Simulation summary

| crystal | symmetry | system | theory | remark | formation energy [eV per atom] | experiment |
|---|---|---|---|---|---|---|
| monoclinic ordered PtSi0.25Ge0.75 | Pm | - | PET-OMat-S (machine-learned potential) | - | -0.51 | - |
| SnCdO2 | P4mm | - | optB88-vdW | - | -1.15 | - |
| LiCoTaO4 | P4322 | - | PBE+U | - | -2.61 | - |
| rhombohedral Ni7Zn3Ga4 | R3 | - | PBE | - | -0.30 | - |
| wurtzite ZnS | P63mc | started as wurtzite | PBEsol | - | -0.82 | ZnS (cubic, F-43m): formation enthalpy = -205.2 kJ/mol (298 K) |
| cubic MgCdAl4O8 | F-43m | - | r2SCAN | - | -3.01 | - |
| Sr3O2Se | I4/mmm | - | PBEsol | - | -2.28 | - |
| monoclinic MoIrSe2Te2 | P2/m | - | PBE | - | -0.21 | - |
| monoclinic Na4Li2Mn3O6 | C2/c | - | PBE+U | - | -1.81 | - |
| Y2BAlN4 | Pmm2 | - | r2SCAN | doubtful: it includes the strain energy of another functional's geometry | -0.94 | - |
| Li2C3 | C2/m | - | PBE | - | 0.23 | - |
| orthorhombic CoMnCSe | Pmn21 | - | r2SCAN | doubtful: it includes the strain energy of another functional's geometry | 0.11 | - |
| orthorhombic Ta2NbN3 | Amm2 | - | SevenNet-0 (machine-learned potential) | - | -1.02 | - |
| rhombohedral Sc4YN5 | R-3m | - | PET-MAD-S 1.6 (machine-learned potential) | - | -2.14 | - |
| monoclinic ordered Sc0.6In0.4N | C2/m | - | PET-OMAD-S (machine-learned potential) | - | -1.15 | - |
| tetragonal BaAl2ZrO6 | I-42m | - | SevenNet-0 (machine-learned potential) | - | -2.91 | - |
| tetragonal CaMnCoP2 | I-4m2 | - | AM05 | doubtful: it includes the strain energy of another functional's geometry | -0.93 | - |
| orthorhombic CdB4Si | Pmmm | - | PET-MAD-S 1.6 (machine-learned potential) | - | 0.59 | - |
| rhombohedral ordered AlP0.25As0.75 | R3m | - | r2SCAN | doubtful: it includes the strain energy of another functional's geometry | -0.65 | - |
| rhombohedral ScIn3O6 | R3 | - | LDA | doubtful: it includes the strain energy of another functional's geometry | -2.43 | - |
| trigonal Mo2S2SeTe | P3m1 | - | r2SCAN | doubtful: it includes the strain energy of another functional's geometry | -0.69 | - |
| trigonal B3Al3N5P | P3m1 | - | PBE | - | -0.81 | - |
| orthorhombic HgInGaSe4 | Aem2 | - | WC | doubtful: it includes the strain energy of another functional's geometry | -0.45 | - |
| orthorhombic HfSnGe2O8 | Cmm2 | - | PBEsol | - | -2.19 | - |
| monoclinic Nb2VRe | P2/m | - | rev-vdW-DF2 | doubtful: it includes the strain energy of another functional's geometry | -0.14 | - |
| GaH2F | P4/mmm | - | PBEsol | - | -0.66 | - |
| trigonal Pd2Ni2SeSTe2 | P3m1 | - | PBE | - | -0.21 | - |
| K3Mn2Cl7 | I4/mmm | - | PET-OMat-S (machine-learned potential) | - | -1.70 | - |
| HfWTi2O8 | Pmmm | - | PBEsol | - | -2.88 | - |
| trigonal In4GaAlSb6 | P3m1 | - | PBEsol | - | -0.06 | - |
| FeCo2Pt | Fm-3m | - | PET-OMat-S (machine-learned potential) | - | 0.01 | - |
| Bi2Sb4Se6Te3 | - | sheet | MACE-MPA-0 (machine-learned potential) | - | -0.26 | - |